Simulation summary

compound  space group  case  functional  long-wave refractive index by independent particles on HSE06's bands  long-wave birefringence by independent particles on HSE06's bands
Ca3SbBO3  P63/mmc  wavelength: 589  HSE06 with independent particles, at long wavelengths  2.22  0.044